Simulation summary

L12 FeNi3 (space group Pm-3m, cubic), substitutional Be on the Fe site, 1 out of 8
functional: DFT-r2SCAN
DOS near E_F (about ±0.4 eV): 0.578 states/eV per atom
spin polarisation of the electronic states near the Fermi level: -53.94 %
total magnetization of the cell: 37.59 μB
maximum local spin moment: 3.139 μB

Sn4Pb4Te5Se3 (space group Cm, monoclinic)
functional: rev-vdW-DF2
remark: doubtful: the cell and its end members may not have kept one structure
ΔE_mix vs. P21/m PbSnSe2 and P21/m PbSnTe2: 38.44 meV/atom

CdSb2Se4 (space group C2/m, monoclinic), substitutional Bi on the Sb site, 1 out of 12
functional: r2SCAN+D3(BJ)
cell parameter a: 13.49 Å
length of lattice vector b: 4.033 Å
average of the 6 shortest interatomic distances from the doping site: 2.972 Å
atomic volume change ΔΩ/Ω_0: 0.022 %

Ta3B4 (space group Immm, orthorhombic), substitutional vanadium on the Ta site (12-fold site), 1 out of 15
functional: DFT-HSE06
substitution energy: 0.35 eV